compound  space group  system  method  result
monoclinic PtPS  #14  -  HSE06  calculated band gap 1.51 eV
TcIr3PtBe3  P4mm  -  PBEsol  mass density 16.05 g/cm³; DOS(EF) 0.39 per eV per atom
AgGaTeSe  I212121  -  r2SCAN+rVV10  net spin moment 0.00 μ_B/atom
tetragonal Y2Th3MoO12  #125  -  r²SCAN  volume per atom 13.8 A^3/atom
ScZr2Sn  P4/mmm  -  PBEsol with the coupling to phonons  linear specific heat coefficient 23.14 mJ/(mol K²)
rhombohedral NaAg4Sb2  #166  -  r²SCAN  mass density 7.25 g/cm³; E_hull (compound itself excluded from the hull) 12 meV atom⁻¹; cohesive energy (E_coh) 2.64 eV/atom; DOS(EF) 0.27 per eV per atom
monoclinic Ca3Zn2Ga2  #12  -  r2SCAN+rVV10, from the Fermi surface  mean plasma energy ħω_p 2.67 eV
rhombohedral YCl3  #167  -  HSE06  calculated min. direct gap 6.07 eV
cubic Na3SbS3  #198  -  r²SCAN  net spin moment 0.00 μ_B/atom
monoclinic NdTaO4  #14  temperature: 300  Boltzmann equation in r2SCAN  average κL (r2SCAN, 300 K) 3.07 W/(m K); lattice thermal conductivity along the least conductive direction at 300 K (BTE, r2SCAN) 2.01 W/(m K); ratio of largest to smallest principal lattice thermal conductivity at 300 K from the phonon Boltzmann equation at the r²SCAN level 1.96; average frequency-normalised phonon broadening at 300 K at the r2SCAN level 2.7 %; r2SCAN BTE coherent share of κ_lat at 300 K 17 %
rhombohedral TlAsF6  #148  -  r²SCAN  formation enthalpy -2.34 eV/atom
SbI3Cl8  P-1  -  r2SCAN+rVV10  hole effective mass in the heaviest direction 10.04 mₑ; splitting between the top two valence bands at the VBM 0.56 eV; minimum CB to CB+1 separation ΔE_min around the CBM 0.54 eV; closest approach in energy of the top valence band to the next lower band around the VBM 0.26 eV; maximum electron or hole effective mass over all directions 10.04 mₑ; DOS effective mass (electron or hole, whichever is larger) 5.30 mₑ